compound, symmetry, system, functional, density of states N(E) averaged over approximately EF ± 0.2 eV [states/eV per atom]
TiNbMo2N4, "Cm, No. 8", at p = 4.5 GPa, PBEsol, 0.439